First-principles data

Q: What does RPBE ΔSCF on r2SCAN+rVV10 geometries give for a surface Ti atom (bonded to H and 8 Si, and to As of the adsorbate; level with the adsorbate-free surface's top heavy atom) beside reacted AsH3 (split into AsH2 (on Si and Ti) and H (on Si and Ti)) on bare (001) surface of C54-TiSi2 (adsorbate coverage of 0.64 per nm²) (remark: its lab check passed, but had no case like this; the thin slab distorts; the surface is metastable, as it has a lower form; its calibration, in a metal, may not carry over; other products may be lower)?
A: The core-level Ti 2p3/2 binding energy (from the Fermi level, calibrated to one measured line) is 453.92 eV.